Calculated properties

r2SCAN with half a core hole predicts that the mean spectrum of 8 random O atoms in low-density amorphous structure of InGaZnO₄ at 5.24 grams per cubic centimetre (non-defective cell, melt-quench realization 2, spectrum broadened by 1 eV, photon energies calibrated using the experimental ZnO peak) (remark: not checked against measurements; a learned potential made the glass) has an absorption cross-section at the only O K-edge peak of 1.08 Mb.